When In2SiS4 in I-4 is calculated with HSE, the calculated band gap is 2.19 eV.
When ThGeO4 in I41/amd is calculated with HSE, the calculated band gap is 5.85 eV.
When Tb2MgS4 in Cmc21 is calculated with HSE (remark: 4f levels left out), the calculated band gap is 2.04 eV.
When Fe5Be2P in Fmmm is calculated with r²SCAN, the calculated band gap is 0.00 eV.
When InVMoO7 in R3m is calculated with HSE, the calculated band gap is 4.66 eV.
We ran GGA-PBE on CaB2O4 in Cc and found that its calculated band gap is 5.65 eV.
We ran r2SCANh on RuBa2H4 in P42/mnm and found that its calculated band gap is 2.10 eV.
When CaO2 in Pna21 is calculated with an optimally tuned hybrid, the calculated band gap is 7.77 eV.
We ran HSE on HgMgSiTe4 in I-4 and found that its calculated band gap is 1.46 eV.
We ran r²SCAN on MnCa2O4 in Cmce and found that its calculated band gap is 1.48 eV.
We ran HSE on ThPbO3 in P4/nmm and found that its calculated band gap is 3.19 eV.
When PtBi2I2 in I4/m is calculated with HSE, the calculated band gap is 0.00 eV.